{"compound": "β-silicon nitride", "system": "S_{N}, 2c (on the threefold axis) N site, charge -1, no free-carrier scattering, averaged over directions", "method": "HSE06 (partly with r²SCAN force constants) + T-matrix and Boltzmann transport", "remark": "the same calculation in r2SCAN missed its lab check on dopants that give free carriers; the defect's scattering is probably a little low; this method makes the pure crystal's conductivity far too high; a defect's relative effect may be much too large", "defect concentration giving ΔκL/κL,0 = −10% at room temperature [cm⁻³]": 6.3e+18, "defect concentration giving ΔκL/κL,0 = −50% at room temperature [cm⁻³]": 9.9e+19}
{"compound": "wurtzite ZnO", "space_group": "P63mc", "system": "Pt on Zn's site, charge -1, 1 unpaired electron, Pt relaxed off the site, no free-carrier scattering, averaged over directions", "method": "PBEsol (partly with r²SCAN force constants) + T-matrix and Boltzmann transport", "remark": "the same calculation in r2SCAN missed its lab check on dopants that give free carriers; the defect's scattering is probably a little low; leaves out scattering by the defect's spin or reorientation", "defect concentration giving ΔκL/κL,0 = −10% at room temperature [cm⁻³]": 3.7e+18, "defect concentration giving ΔκL/κL,0 = −50% at room temperature [cm⁻³]": 6.1e+19}
{"compound": "zinc selenide (ZnSe)", "system": "As_{Se}, charge -1, no free-carrier scattering", "method": "HSE06 (partly with r²SCAN force constants) + T-matrix and Boltzmann transport", "remark": "the same calculation in r2SCAN missed its lab check on dopants that give free carriers; the defect's scattering is probably a little low; the change in the bonds probably reaches beyond the atoms calculated", "defect concentration giving ΔκL/κL,0 = −10% at room temperature [cm⁻³]": 1.9e+20}
{"compound": "wurtzite GaN", "space_group": "P63mc", "system": "Si on N's site, neutral, 1 unpaired electron, averaged over directions", "method": "HSE06 (partly with r²SCAN force constants) + T-matrix and Boltzmann transport", "remark": "the same calculation in r2SCAN missed its lab check; leaves out scattering by the defect's spin or reorientation; the change in the bonds probably reaches beyond the atoms calculated; from a small supercell, whose images affect the defect strongly", "defect concentration giving ΔκL/κL,0 = −10% at room temperature [cm⁻³]": 2.2e+18, "defect concentration giving ΔκL/κL,0 = −50% at room temperature [cm⁻³]": 3.4e+19}
{"compound": "aluminum nitride (AlN)", "system": "Ag_{Al}, charge +1, 3 unpaired electrons, no free-carrier scattering, averaged over directions", "method": "HSE06 (partly with r²SCAN force constants) + T-matrix and Boltzmann transport", "remark": "the same calculation in r2SCAN missed its lab check on dopants that give free carriers; the defect's scattering is probably a little low; leaves out scattering by the defect's spin or reorientation; from a small supercell, whose images affect the defect strongly", "defect concentration giving ΔκL/κL,0 = −10% at room temperature [cm⁻³]": 2.2e+18, "defect concentration giving ΔκL/κL,0 = −50% at room temperature [cm⁻³]": 4.4e+19}
{"compound": "diamond cubic Si", "space_group": "Fd-3m", "system": "Rh on Si's site, charge -1, no free-carrier scattering", "method": "r²SCAN + T-matrix and Boltzmann transport", "remark": "this method missed its lab check on dopants that give free carriers; rough, as its electronic state depends on the k-points; its structure depends on the supercell's size", "defect concentration giving ΔκL/κL,0 = −10% at room temperature [cm⁻³]": 9.5e+17, "defect concentration giving ΔκL/κL,0 = −50% at room temperature [cm⁻³]": 2.5e+19}
{"compound": "4H-silicon carbide", "system": "Cd_{Si}, 4H polytype, hexagonal (h) Si site, charge +1, 3 unpaired electrons, no free-carrier scattering, averaged over directions", "method": "PBEsol (partly with r²SCAN force constants) + T-matrix and Boltzmann transport", "remark": "the same calculation in r2SCAN missed its lab check on dopants that give free carriers; the defect's scattering is probably a little low; leaves out scattering by the defect's spin or reorientation; from a small supercell, whose images affect the defect strongly; sensitive to a small gap between the defect's levels", "defect concentration giving ΔκL/κL,0 = −10% at room temperature [cm⁻³]": 1.2e+18, "defect concentration giving ΔκL/κL,0 = −50% at room temperature [cm⁻³]": 3.8e+19}
{"compound": "gallium phosphide (GaP)", "system": "Cl_{P}, neutral, Cl relaxed off the site", "method": "PBEsol (partly with r²SCAN force constants) + T-matrix and Boltzmann transport", "remark": "the same calculation in r2SCAN missed its lab check; rough, as an atom is too loosely held to be harmonic", "defect concentration giving ΔκL/κL,0 = −10% at room temperature [cm⁻³]": 6e+17, "defect concentration giving ΔκL/κL,0 = −50% at room temperature [cm⁻³]": 1.3e+19}
{"compound": "rutile tin dioxide", "system": "Mn_{Sn}, neutral, 3 unpaired electrons, averaged over directions", "method": "HSE06 (partly with r²SCAN force constants) + T-matrix and Boltzmann transport", "remark": "the same calculation in r2SCAN missed its lab check; leaves out scattering by the defect's spin or reorientation", "defect concentration giving ΔκL/κL,0 = −10% at room temperature [cm⁻³]": 7.1e+19}
{"compound": "monoclinic hafnium oxide", "system": "P_{O}, threefold O site, charge +1, P relaxed off the site, like an interstitial beside a vacancy, no free-carrier scattering, averaged over directions", "method": "HSE06 (partly with r²SCAN force constants) + T-matrix and Boltzmann transport", "remark": "the same calculation in r2SCAN missed its lab check on dopants that give free carriers; the defect's scattering is probably a little low; the host's anharmonic force constants fit less well than usual", "defect concentration giving ΔκL/κL,0 = −10% at room temperature [cm⁻³]": 3.4e+19, "defect concentration giving ΔκL/κL,0 = −50% at room temperature [cm⁻³]": 5.2e+20}
{"compound": "corundum-type gallium oxide", "system": "Fe_{Ga}, charge +2, 3 unpaired electrons, no free-carrier scattering, averaged over directions", "method": "PBEsol (partly with r²SCAN force constants) + T-matrix and Boltzmann transport", "remark": "the same calculation in r2SCAN missed its lab check on dopants that give free carriers; the defect's scattering is probably a little low; leaves out scattering by the defect's spin or reorientation", "defect concentration giving ΔκL/κL,0 = −10% at room temperature [cm⁻³]": 1.1e+20}
{"compound": "BN", "space_group": "F-43m", "system": "interstitial Mo, neutral", "method": "HSE06 (partly with r²SCAN force constants) + T-matrix and Boltzmann transport", "remark": "the same calculation in r2SCAN missed its lab check; from a small supercell, whose images affect the defect strongly", "defect concentration giving ΔκL/κL,0 = −10% at room temperature [cm⁻³]": 1e+18, "defect concentration giving ΔκL/κL,0 = −50% at room temperature [cm⁻³]": 1.5e+19}